Calculated properties

DFT (r2SCAN) gives an O atom (bonded to 1 In, 2 Ga and 1 Zn; 3.63 Å from the defect) at an O vacancy (charge 0; the missing O was bonded to 1 In, 1 Ga and 2 Zn; nearest metals Ga at 1.8 Å, In at 2.3 Å, Zn at 2.5 Å, Zn at 2.5 Å and Zn at 3.2 Å) in amorphous InGaZnO4 (remark: not checked against measurements; a learned potential made the glass; with the core hole its sign may differ) an initial-state O 1s core-level shift (CLS) from the mean O binding energy in the defect-free film of 0.92 eV and an initial-state O 1s core-level binding energy shift relative to the same atom in the defect-free structure of 0.25 eV.